First-principles data

Within RPBE on r2SCAN geometries, nickel diffusing by the vacancy mechanism in vanadium nitride (space group P6̄m2) (on the N sublattice, in a pair with one N vacancy) (remark: the same calculation in r2SCAN missed its lab check; a lower path may be missing) is found to have an activation energy of diffusion at a fixed vacancy concentration of 2.10 eV.
Substitutional zinc on the aluminum site next to a hydrogen interstitial in sapphire (alumina) (total spin moment of 0 μB in the 0 charge state and 1 μB in the -1 charge state, with a metastable structure in the 0 charge state) was studied in DD-r2SCAN (remark: one charge is never the lowest (negative U); one vibration describes it poorly; such values missed their lab check), where its Huang–Rhys S of the final charge state 0 after a vertical transition at the geometry of charge state -1 equals 24, its accepting-mode phonon energy ħΩ for charge state 0, along the 0/-1 configuration coordinate equals 201 meV and its accepting-mode phonon energy ħΩ for charge state -1, along the 0/-1 configuration coordinate equals 57 meV.
Within r2SCAN+rVV10//rev-vdW-DF2, the reaction AlH2(N(CH3)2)* → AlH(N(CH3)2)* + H* on Al/Cu-terminated η2-CuAl(001) (axes b < c < a) (remark: this method puts whole depositions too far uphill) is found to have an energy of reaction with all species adsorbed separately of 0.35 eV.
Substitutional magnesium on the gallium site next to substitutional silicon on the gallium site in ZB gallium arsenide (charge 0, Cs symmetry, local vibrational mode: the 6th highest of 6, mainly a stretch of As-Mg) was studied in r²SCAN, where its harmonic frequency equals 321 cm-1 and its harmonic vibrational wavenumber after ²⁴Mg → ²⁶Mg substitution of the defect Mg atom equals 312 cm-1.
The band of the Ru-C stretch of CH bonded to two C and Ru (mixed with the skeletal bend at CH bonded to two C and Ru; one mode per cell) at the reacting site after the step RuCp2 → Ru(C5H5)* + C5H5* on Ir(111), with a quarter layer of O in fcc hollows (2×2) (1.0 nm² cell) was studied in rev-vdW-DF2 (remark: the product may have lower forms), where its mean internuclear distance r of the bonds taking part in the stretch equals 2.213 Å.
Within PBEsol, a random distribution of Nb on the Ni sublattice of nickel monosilicide (space group Pnma) (12.0 defects per 100 lattice sites, i.e. 24% of the Ni sublattice) (remark: the lattice partly rebuilt itself on relaxing; a cell changed shape, which a film might not allow; not fully relaxed) is found to have a typical Nb–Nb nearest-neighbor distance of 2.96 Å, a typical distance d(Nb–Ni) to the closest Ni atom of 2.75 Å, a typical distance d(Nb–Si) to the closest Si atom of 2.51 Å, a typical Ni–Ni nearest-neighbor distance of 2.61 Å, a typical distance d(Ni–Si) to the closest Si atom of 2.27 Å and a typical Si–Si nearest-neighbor distance of 2.57 Å.
a w-Al₀.₆₇Sc₀.₃₃N(0001) capacitor (Pd(110) electrodes, shorted, V = 0) (8 cation layers thick, ordered alloy with minority cations in zigzag chains, fcc Pd strained to match the film, abrupt interfaces, single domain) was studied in HSE06 band edges on the r2SCAN+rVV10 line-up (remark: this method missed its lab check; the electrode is strained by up to 5.6%; an electrode reconstructed), where its electron injection barrier at the electrode from which the polarization points away equals 2.54 eV, its n-type SBH (polarization into the interface) equals 1.77 eV, its p-type SBH (polarization away from the interface) equals 1.40 eV and its hole barrier height for polarization directed toward the interface equals 2.18 eV.
Within rev-vdW-DF2, the band of the symmetric C-H stretch of CH3 bonded to C (one mode per cell) at the reacting site after the step Si-H* + Ru(EtCp)(dmpd) → Si-Ru(EtCp)* + Hdmpd (dmpd = 2,4-dimethylpentadienyl) on H-terminated Si(100)-(2×1) (one H per dimer atom) (cell area 1.2 nm²) (remark: the product may have lower forms) is found to have a harmonic vibrational frequency of 2934 cm-1.
Within r2SCAN+rVV10, a surface O atom (bonded to Si, and to Ga of the adsorbate; 0.4 Å below the adsorbate-free surface's top heavy atom) beside the adsorbed product of the step O-GaEt2* + NH3 → O-GaEt(NH2)* + C2H6 (earlier: GaEt3 binds at O-H and loses Et as C2H6) on α-cristobalite SiO2(101) with 4.9 single silanols per nm² (coverage 0.61 per nm²) (remark: the product may have lower forms) is found to have a d_O-Si of 1.60 Å and an oxygen–gallium bond distance to the adsorbate of 1.85 Å.
Substitutional fluorine on the oxygen site next to substitutional yttrium on the hafnium site in monoclinic hafnium oxide (charge +1, spin 1/2, on the O site with 3 Hf at a mean 2.08 Å, about C1 symmetry, nucleus: Hf with 7 O at 2.06 to 2.18 Å, 2.13 Å from the atom with the most spin) was studied in PBEsol on HSE06 geometries (remark: the isotropic part lacks core polarization), where its isotropic hyperfine coupling constant of ¹⁷⁷Hf equals -14.3 MHz and its ¹⁷⁷Hf anisotropic hyperfine parameter b (A∥ = a + 2b) equals 0.45 MHz.
Within B3LYP-D4/C-PCM with no outer waters, [Hg(SO₄)₂(H₂O)₄]2- in aqueous media (octahedral, singlet, ligand bound by 2 sulfuryl O; ligand, in any protonation state: sulfate) is found to have an internuclear distance between the most positively charged H and the O bonded to it of 0.970 Å, a zero-point energy correction of 345.5 kJ/mol and a number of atoms coordinated to Hg of 6.
a w-Al₀.₆₇Sc₀.₃₃N(0001) capacitor (Mo(110) electrodes, shorted, V = 0) (8 cation planes thick, ordered alloy with zigzag chains of the rarer cation, at -1% biaxial strain, bcc Mo strained to fit the film, abrupt single-domain model) was studied in r2SCAN+rVV10 (remark: not checked against measurements; the electrode is strained by up to 5.3%), where its out-of-plane polarization at the film center normalized to the bulk value equals 99 %.